| compound | system | theory | remark | O-vacancy filling reaction energy vs. ½F2 (q_empty = 0, q_filled = +1, E_F at CBM, favorable below zero) [eV] | O-vacancy filling reaction energy vs. ½F2 (q_empty = +2, q_filled = +1, E_F at CBM, favorable below zero) [eV] |
|---|---|---|---|---|---|
| single F-for-O substitution in an amorphous InGaZnO4 model obtained by cooling at 3 K ps⁻¹ | at an O site with original In–O bond lengths of 2.06, 2.09 and 2.10 Å | r²SCAN | a learned potential made the glass; not checked against measurements; one site in one model | -4.71 | -5.03 |